DFT results

crystal	case	functional	remark	O 1s binding energy (referenced to the vacuum level of the adsorbate-free surface, calibrated to one measured line) [eV]	ΔBE(O 1s) vs. the substrate peak [eV]
hydroxyl-covered (0001) face of alpha-Al$_2$O$_3$ bearing 15.3 bridged OH groups per square nanometre	O atom (in a molecule with no bond to the surface; bonded to C and Ir; one of 6 alike) of intact adsorbed Ir(acac)3, coverage = 0.73/nm2	HSE06 ΔSCF on r²SCAN+rVV10 geometries	its lab check passed, but had no case like this	536.49	2.33